Calculations on triclinic HoPSe2S2 (P-1) with r²SCAN+rVV10 yield an electron effective mass at 15° from [110] of 0.65 m_0, an electron effective mass at 20° from [1−1−1] of 0.82 m_0 and an effective mass m_n* for electrons 22° away from the c axis of 2.1 m_0.

Calculations on SrYPt2Ga2 (P-3m1) with r²SCAN yield an elastic tensor component C11 of 150 GPa, an elastic tensor component C12 of 90.6 GPa, an elastic tensor component C13 of 57.6 GPa, an elastic tensor component C33 of 85.0 GPa, an elastic tensor component C44 of 28.5 GPa and an elastic tensor component C14 of 2.8 GPa.